Simulation summary

* rhombohedral scandium titanium nitride ScTi3N4 in R-3m: r²SCAN mean linear thermal expansion coefficient at 300 K within the full quasi-harmonic approximation (r2SCAN) 7.6 10⁻⁶/K, proportion of the positive part of the thermal expansion coefficient α at 300 K cancelled by phonons with Grüneisen parameter γ < 0, from the r2SCAN functional 0.00 %